| Crystal | Symmetry | Method | Energy above the hull (EAH) [meV atom⁻¹] | E_coh per atom [eV/atom] | Theoretical density [g/cm³] |
|---|---|---|---|---|---|
| Al1 Cs1 O8 S2 | P-3m1, no. 164 | r²SCAN | 31 | 4.77 | 3.15 |
| BaGeF4 | P4/nmm | r2SCAN+rVV10 | 81 | 4.90 | 5.14 |